{"formula": "[Pb(C2H3O2)(H2O)3]⁺(aq) + C2H3O2⁻(aq) ⇌ [Pb(C2H3O2)2(H2O)](aq) + 2 H2O", "case": "ligand, in any protonation state: acetate", "xc": "ωB97M-V/SMD//B3LYP-D4 with 12 explicit outer waters", "remark": "this method missed its lab check; the method's mean absolute error on like measurements is 2.5 log units", "log10 of the stability constant at 25 °C": 2.3, "standard Gibbs energy of reaction (Δ_rG°) at 25 °C [kJ mol⁻¹]": -13.2}